First-principles data

According to PBE, HfZrTiSiO8 (I-4m2) (+1% biaxial strain in the (110) plane) has an atomic volume of 11.9 Å^3/atom. According to r2SCAN, B1 AlN (external pressure of 6 GPa) has a computed band-gap energy of 5.73 eV. In the lab, AlN (hexagonal, P63mc) at ambient pressure shows a band gap of 6.28 eV (0 K). At the PET-MAD-S 1.6 (machine-learned potential) level, Al2GaP3 (P3m1, no. 156) shows a Hill-averaged shear modulus GH of 47.88 GPa, a Young's modulus (Voigt–Reuss–Hill average) of 119.7 GPa, an elastic constant C11 of 153.2 GPa, an elastic constant C12 of 47.95 GPa, an elastic constant C13 of 38.15 GPa and an elastic constant C33 of 163.5 GPa. According to HSE06@PBE, SnSi5C6 (P3m1, no. 156) has a computed band-gap energy of 1.64 eV.